Compound	Method	ħω_p (minimum over directions) [eV]	Highest Drude plasma frequency along any direction [eV]	Plasma frequency for light polarized along a [eV]	Intraband plasma frequency for b-axis polarisation [eV]	c-axis plasma energy ħω_p [eV]	Root-mean-square Fermi speed ⟨v_F²⟩^(1/2) [10⁵ m/s]
Ni2In-type MnNiGa	DFT-r2SCAN	5.90	6.18	5.90	5.90	6.18	6.73